{"compound": "NiF2", "space_group": "P42/mnm", "system": "on the lattice of MnF2", "method": "GGA-PBE", "aggregate shear-wave velocity VS [km s⁻¹]": 2.641, "elastic-constant Debye temperature TD [K]": 363.6, "observed": "unstrained NiF2 (rutile, P42/mnm): transverse speed of sound = 3.088 km/s (300 K, isotropic Hill average from single-crystal elastic constants, ultrasonic pulse), Debye temperature = 461.9 K (300 K, from elastic constants, from Hill average sound velocities at room temperature, ultrasonic pulse)"}